Simulation summary

| formula | symmetry | system | method | remark | result |
|---|---|---|---|---|---|
| Y4Ag3Ga | R-3m | - | HSE06 | - | mean density of states in a window of roughly ±0.4 eV centred on EF 0.580 states/eV per atom |
| Mg2AgInSe4 | Cm | (0 1 0) surface plane, thickness t = 6.4 Å | r2SCAN+rVV10 | - | ionization potential (IP) 5.38 eV |
| SrTiN2 | P4/nmm | (1 0 0) surface plane, thickness t = 13.5 Å | r²SCAN | - | E_surf 1.36 J/m2 |
| ZrPdIn2 | Cmcm | (0 0 1) surface plane, thickness t = 13.9 Å | HISS | - | theoretical band gap 0.00 eV |
| Ti6GeSi2 | P31m | neutral germanium-site vacancy, 54 atoms per supercell, pure elements as reference | N12 | doubtful: it includes the strain energy of another functional's geometry | E_form 3.40 eV |
| Co3Pt2NiSi3 | P3m1 | silicon-site bismuth (next to 7 Co and 1 Pt), site fraction 1/12 | HSEsol | - | mean density of states in a window of roughly ±0.4 eV centred on EF 0.275 states/eV per atom |
| In5AlAs4Sb2 | P3m1 | indium-site lead (site 2 of 5), site fraction 1/15 | WC | doubtful: it includes the strain energy of another functional's geometry | substitution energy 1.05 eV |
| Sr2Pt2GaAl | C2/c | neutral Ga vacancy, 24-atom cell | GGA-PBEsol | - | mean density of states in a window of roughly ±0.4 eV centred on EF 0.532 states/eV per atom |